Simulation summary

- TaW₂N₃ (space group No. 187), neutral vacant W site (Va_W), cell size N_atoms = 24: DFT (PBEsol) N(E) within ~0.4 eV of EF 0.247 states/eV per atom